Computed values

| Formula | Case | Functional | Remark | log10 θeq of the intact molecule at 250 °C, neglecting reactions |
|---|---|---|---|---|
| amorphous SiO2 surface with an OH density of 4.1 nm⁻² | RuO4 adsorbed on a full inhibitor layer of butanoic acid (bound by nPrCOOH + OH* → C4H7O2* + H2O; 3.4 per nm²), 1.45 nm² cell, gas at 10 Pa | transition-state theory on HSE06-D3(BJ)//r2SCAN+rVV10 | not checked against measurements; one patch of a glass that a learned potential made; the slab has a lower form; with estimated vibrations | -7.1 |